Simulation summary

Zn substituting for Ag in Ag2HgO4 (I41/a) (1 in 8) was studied in r2SCAN+D4, where its total magnetic moment per cell equals 1 μ_B and its maximum local spin moment equals 0.203 μ_B.
Within DFT-LDA, the (10-10) KRhSe2 surface (No. 164) (16.5 Å thick film) is found to have a calculated energy gap of 0.4 eV.
Within SevenNet-l3i5 (machine-learned potential), BaMnRuP2 (No. 119) is found to have a G_Hill of 37.16 GPa, an aggregate Young's modulus Y (VRH) of 96.11 GPa, a C11 of 141.1 GPa, a C12 of 54.71 GPa, a C13 of 53.60 GPa and a C33 of 100.6 GPa.
Within PET-OMat-S (machine-learned potential), V4O9Br (Cm) (middle pair) is found to have a pair interaction energy (negative = attractive) of 0.872 eV.
ordered Li2SiSe2.5S0.5 (No. 8) was studied in HSE06 hybrid DFT (remark: doubtful), where its conduction-band effective mass equals 0.52 m₀.
Within r2SCAN meta-GGA, BaLa2Ru6Sb6 (No. 69) is found to have a formation enthalpy of -0.6 eV atom⁻¹.
Within AM05, Pb6SSe3Te2 (No. 25) is found to have a calculated widest band gap in the vicinity of the Fermi level of 0.348 eV and a calculated energy separation between the highest filled and lowest empty states of 0.348 eV.
The (100) surface of TiCo2Al (Imm2) (9.2 Å film) was studied in HSE06 hybrid DFT (remark: doubtful: a missing or small moment may come from starting with too little spin, or none), where its electron work function equals 4.4 eV.